{"compound": "rhombohedral Sb", "system": "-1.5% biaxial strain in the (10-10) plane", "method": "HSE12s", "frequency of the lowest Γ-point optical mode (negative values denote imaginary frequencies) [cm^-1]": 117.1}
{"compound": "γ-GaSe", "space_group": "R3m", "system": "-2% uniaxial strain along [1-100]", "method": "SevenNet-l3i5+D3(BJ) (machine-learned potential)", "frequency of the lowest Γ-point optical mode (negative values denote imaginary frequencies) [cm^-1]": 45.90}
{"compound": "Cu3As2O8", "space_group": "P-1, No. 2", "method": "hybrid DFT (HSE06)", "remark": "not the ground state", "frequency of the lowest Γ-point optical mode (negative values denote imaginary frequencies) [cm^-1]": 92.32}
{"compound": "KSbSe2", "space_group": "R-3m, No. 166", "method": "DFT (r2SCAN)", "frequency of the lowest Γ-point optical mode (negative values denote imaginary frequencies) [cm^-1]": 45.09}
{"compound": "CaCs2I3Cl", "space_group": "Immm, No. 71", "method": "DFT (PBEsol)", "frequency of the lowest Γ-point optical mode (negative values denote imaginary frequencies) [cm^-1]": 12.74, "one-third of the trace of the high-frequency dielectric tensor": 3.170, "isotropically averaged refractive index n(λ → ∞)": 1.780}
{"compound": "Rh4Zr4Zn3Mg", "space_group": "I4mm, No. 107", "system": "-2.4% uniaxial strain along [001], other dimensions held", "method": "DFT (PBEsol)", "frequency of the lowest Γ-point optical mode (negative values denote imaginary frequencies) [cm^-1]": 53.91}
{"compound": "fergusonite NbLuO4", "system": "+1% biaxial strain in the (001) plane", "method": "PBEsol0+SOC", "frequency of the lowest Γ-point optical mode (negative values denote imaginary frequencies) [cm^-1]": 112.8}
{"compound": "Zn2Cd3STe4", "space_group": "Cm, No. 8", "system": "-2.4% biaxial strain in the (010) plane", "method": "PET-MAD-S 1.6 (machine-learned potential)", "frequency of the lowest Γ-point optical mode (negative values denote imaginary frequencies) [cm^-1]": 30.89}
{"compound": "HBr phase III", "system": "at 1.5 GPa", "method": "optB86b-vdW", "frequency of the lowest Γ-point optical mode (negative values denote imaginary frequencies) [cm^-1]": 59.83}
{"compound": "wurtzite BeS", "space_group": "P6_3mc, No. 186", "system": "-0.75% biaxial strain in the (11-20) plane", "method": "SevenNet-l3i5+D3(BJ) (machine-learned potential)", "frequency of the lowest Γ-point optical mode (negative values denote imaginary frequencies) [cm^-1]": 146.8}
{"compound": "SnSi7", "space_group": "Cm", "system": "+0.8% biaxial strain in the (001) plane", "method": "DFT (r2SCAN)", "frequency of the lowest Γ-point optical mode (negative values denote imaginary frequencies) [cm^-1]": 79.09}
{"compound": "Sn2PtPdS8", "space_group": "P-1, No. 2", "system": "+2.4% biaxial strain in the (100) plane", "method": "rVV10", "frequency of the lowest Γ-point optical mode (negative values denote imaginary frequencies) [cm^-1]": 69.06}